Simulation summary

## LaCoSi, (100)-oriented film, about 8 Å thick (on the ordered crystal's own axes), with Pb for the outermost Si
DFT (LDA) results
calculated band gap: 0.0 eV

## tetragonal Fe₂AsI (#99), 2D sheet, 1 layer
HSEsol results
calculated band gap: 0.0 eV